Task: estimate the HSE06+D3 result for CO2 [Pa-3] (at 1 GPa) (remark: doubtful).
Answer: hole mass (harmonic mean over directions) 4.232 m_e

Q: What does r2SCAN+D3(BJ) give for GeS2 [P21/c] (on the lattice of SiS2)?
A: The hole mass (harmonic mean over directions) is 0.735 m_e.

Q: What does LDA give for Hf2SnSSe5 [P3m1, No. 156] (remark: doubtful: the gap is so narrow that the bands may be inverted)?
A: The hole mass (harmonic mean over directions) is 0.251 m_e.

Task: estimate the rVV10 result for Ge2H6Zn [P21/c].
Answer: hole mass (harmonic mean over directions) 1.012 m_e